DFT results

[BEEF-vdW] tetragonal FeTe [P4/nmm]: formation energy = -0.1 eV per atom
[HSE06, corrected for spin-orbit coupling] MgO₅Te₂ [Pbcn, no. 60]: formation energy = -1.5 eV per atom